Sr-doped 180° (100) domain wall (Sr on the Hf site) in the polar orthorhombic Pca2_1 phase of HfO2, with the tetragonal pattern reversed and the polar layers in register, charge -2, defect at (0, 0, 0) of the non-polar parent's cell, one defect per 51 Å² of wall, wall moving with oxygen crossing the cation plane by HSE06 on r²SCAN+rVV10 geometries (remark: not checked against measurements) → energy barrier for moving the defect-free domain wall over the same wall area 0.097 eV